clean surface of InGaZnO4 in the amorphous phase, C atom (in C2H5O; bonded to 3 H and C) of reacted Si(OEt)4 (split into C6H15O3Si (on O and Zn) and C2H5O (on Zn)), at a coverage of 0.86/nm² by HSE06 ΔSCF on r2SCAN+rVV10 geometries (remark: its lab check passed, but had no case like this; one small patch, and a learned potential made the glass; other products may be lower) -> C 1s XPS binding energy referred to the vacuum level of the surface before adsorption and calibrated to a single measured peak 290.23 eV
hydroxyl-covered monoclinic HfO2(-111) with OH densities of 2.3 nm⁻² (terminal) and 2.3 nm⁻² (bridging), C atom (in CH3O3S; bonded to 3 H and S) of the adsorbed product of the step OH* + MeSO3H → O3SMe* + H2O, at a coverage of 0.76/nm² by r2SCAN ΔSCF on r2SCAN+rVV10 geometries (remark: its lab check passed, but had no case like this; the product may have lower forms) -> C 1s XPS binding energy referred to the vacuum level of the surface before adsorption and calibrated to a single measured peak 291.29 eV
pristine (0001) facet of α-phase Al2O3, C atom (in C3H8N; bonded to 2 H, N and C) of the adsorbed product of the step Hf(NEtMe)4 → Hf(NEtMe)3* + NEtMe*, at a coverage of 0.73/nm² by PBEsol ΔSCF on r2SCAN+rVV10 geometries (remark: its lab check passed, but had no case like this; the product may have lower forms) -> C 1s XPS binding energy referred to the vacuum level of the surface before adsorption and calibrated to a single measured peak 289.58 eV
hydroxylated m-ZrO2(-111) slab with 4.5 bridge-bonded OH per nm² of surface, C atom (bonded to H, O and 2 C) of intact adsorbed iPrOH, at a coverage of 0.75/nm² by HSE06 ΔSCF on r2SCAN+rVV10 geometries (remark: its lab check passed, but had no case like this; a bond of the surface opens) -> C 1s XPS binding energy referred to the vacuum level of the surface before adsorption and calibrated to a single measured peak 291.44 eV
bare, unpassivated (10-10) AlN, C atom (in C5H7O2; bonded to O and 2 C, and to N of the surface) of reacted acetylacetone (enol) (split into C5H7O2 (on Al and N) and H (on N)), at a coverage of 1.08/nm² by HSE06 ΔSCF on r2SCAN+rVV10 geometries (remark: its lab check passed, but had no case like this; other products may be lower) -> C 1s XPS binding energy referred to the vacuum level of the surface before adsorption and calibrated to a single measured peak 291.63 eV
Ru(0001), with a quarter layer of O in hcp hollows (2×2), C atom (bonded to H, N and C; one of 2 alike) of intact adsorbed pyridine, coverage 0.99 per nm² by r2SCAN ΔSCF on r2SCAN+rVV10 geometries (remark: its lab check passed, but had no case like this) -> EB(C 1s) (EF = 0, calibrated to one experimental line) 285.01 eV
p(2×2) asymmetric-dimer reconstruction of clean Si(100), C atom (bonded to 3 H and C; one of 4 alike) of intact adsorbed SiH3(NiPr2), at a coverage of 0.85/nm² by HSE06 ΔSCF on r2SCAN+rVV10 geometries (remark: its lab check passed, but had no case like this; at best metastable, as a reacted form is lower) -> C 1s XPS binding energy referred to the vacuum level of the surface before adsorption and calibrated to a single measured peak 289.91 eV
clean Cu(111) surface, C atom (in CH3Cl2Si; bonded to 3 H and Si) of reacted SiMeCl3 (split into CH3Cl2Si (on Cu) and Cl (on Cu)), at a coverage of 1.14/nm² by PBEsol ΔSCF on r2SCAN+rVV10 geometries (remark: its lab check passed, but had no case like this; other products may be lower) -> EB(C 1s) (EF = 0, calibrated to one experimental line) 283.85 eV
distorted cubic TaN(100) without adsorbates, C atom (bonded to 3 H and C) of intact adsorbed EtOH, at a coverage of 0.65/nm² by PBEsol ΔSCF on r2SCAN+rVV10 geometries (remark: its lab check passed, but had no case like this; the thin slab distorts; the surface is metastable, as it has a lower form; the slab is probably too thin, so it may be 0.4 eV off; the hole is probably overscreened in this small cell) -> EB(C 1s) (EF = 0, calibrated to one experimental line) 286.25 eV
bare, unpassivated (110) RuAl, C atom (bonded to 3 H and N; one of 8 alike) of intact adsorbed Zr(NMe2)4, at a coverage of 1.00/nm² by PBEsol ΔSCF on r2SCAN+rVV10 geometries (remark: its lab check passed, but had no case like this) -> EB(C 1s) (EF = 0, calibrated to one experimental line) 285.42 eV
bare Mo(110), C atom (bonded to 3 H and C; one of 4 alike) of intact adsorbed Si(OEt)4, coverage 0.89 per nm² by RPBE ΔSCF on r2SCAN+rVV10 geometries (remark: its lab check passed, but had no case like this; partly dissociated, with a bond stretched by over 18%; the hole is probably overscreened in this small cell; a charge-transfer final state, so the main line may lie higher) -> EB(C 1s) (EF = 0, calibrated to one experimental line) 285.73 eV
(111) surface of iridium with 25% of its fcc hollows occupied by oxygen in a 2×2 superstructure, C atom (bonded to H, 2 C and Pt, and to Ir of the surface) of intact adsorbed Pt(MeCp)Me3, at a coverage of 0.98/nm² by PBEsol ΔSCF on r2SCAN+rVV10 geometries (remark: its lab check passed, but had no case like this) -> EB(C 1s) (EF = 0, calibrated to one experimental line) 284.50 eV
clean Al(111) surface, C atom (in C2H6N; bonded to 3 H and N; one of 2 alike) of the adsorbed product of the step SiMe3* → SiMe2* + Me* (earlier: SiMe3(NMe2) dissociates at its bond to NMe2), at a coverage of 0.91/nm² by RPBE ΔSCF on r2SCAN+rVV10 geometries (remark: its lab check passed, but had no case like this; the product may have lower forms) -> EB(C 1s) (EF = 0, calibrated to one experimental line) 285.74 eV
hydroxylated α-quartz SiO2(0001) (9.7 geminal OH/nm²), C atom (in C12H33N4Zr; bonded to 2 H, N and C; C-N 1.48 Å, C-C 1.51 Å) of reacted Zr(NEtMe)4 (turned into C12H33N4Zr (with H from the slab, on O)), at a coverage of 0.70/nm² by HSE06 ΔSCF on r2SCAN+rVV10 geometries (remark: its lab check passed, but had no case like this; other products may be lower) -> C 1s XPS binding energy referred to the vacuum level of the surface before adsorption and calibrated to a single measured peak 291.60 eV
gaseous 1-dimethylamino-2-methyl-2-propanol (Hdmamp), C atom (bonded to 3 H and C; one of 2 alike), isolated gas-phase molecule by RPBE ΔSCF on r2SCAN+rVV10 geometries -> C 1s BE (vs. E_vac, one-point calibration to experiment) 290.27 eV, C 1s CLS relative to C coordinated to 4 H in an isolated CH4 molecule -0.57 eV
gaseous ethylamine (EtNH2), C atom (bonded to 3 H and C), isolated molecule by PBEsol ΔSCF on r2SCAN+rVV10 geometries -> C 1s BE (vs. E_vac, one-point calibration to experiment) 290.63 eV, C 1s CLS relative to C coordinated to 4 H in an isolated CH4 molecule -0.21 eV
gaseous diethylamine (HNEt2), C atom (bonded to 2 H, N and C; one of 2 alike), isolated molecule by r2SCAN ΔSCF on r2SCAN+rVV10 geometries -> C 1s BE (vs. E_vac, one-point calibration to experiment) 291.25 eV, C 1s CLS relative to C coordinated to 4 H in an isolated CH4 molecule 0.41 eV, initial-state contribution to the C 1s core-level shift relative to C bonded to 4 H in gas-phase CH4 1.10 eV, screening term in ΔEB(C 1s) relative to C bound to 4 H in CH4(g) -0.69 eV
gaseous tricarbonyl(1,3-cyclohexadiene)ruthenium (Ru(chd)(CO)3), C atom (bonded to O and Ru; one of 3 alike), isolated gas-phase molecule by HSE06 ΔSCF on r2SCAN+rVV10 geometries (remark: its lab check passed, but lacked some of these elements) -> C 1s BE (vs. E_vac, one-point calibration to experiment) 293.46 eV, C 1s CLS relative to C coordinated to 4 H in an isolated CH4 molecule 2.62 eV
TiN(111), with a full layer of O in the places of the next N, and H on one O in three, C atom (in C2H7N, which has no bond to the surface; bonded to 3 H and N; one of 2 alike) of reacted Sn(NMe2)4 (split into C6H20N3Sn (with H2 from the slab, with no bond to the surface) and C2H7N (with H from the slab, with no bond to the surface)), coverage 1.08 per nm² by r2SCAN ΔSCF on r2SCAN+rVV10 geometries (remark: its lab check passed, but had no case like this; an idealized termination; other products may be lower; the hole is probably overscreened in this small cell) -> EB(C 1s) (EF = 0, calibrated to one experimental line) 286.21 eV
β-Si3N4(0001) surface with 6.0 NH2 and 6.0 NH groups per nm², C atom (in C5H13O2Si; bonded to 2 H, C and Si) of the adsorbed product of the step N-H* + Si(nPr)(OMe)3 → N-Si(nPr)(OMe)2* + MeOH, at a coverage of 0.67/nm² by PBEsol ΔSCF on r2SCAN+rVV10 geometries (remark: its lab check passed, but had no case like this; the product may have lower forms) -> C 1s XPS binding energy referred to the vacuum level of the surface before adsorption and calibrated to a single measured peak 288.56 eV
bare WC(0001), ending in W by RPBE ΔSCF on r2SCAN+rVV10 geometries (remark: its lab check passed, but had no case like this) -> binding energy of carbon 1s core electrons in the bulk interior, relative to the Fermi energy and calibrated to one measured line 282.79 eV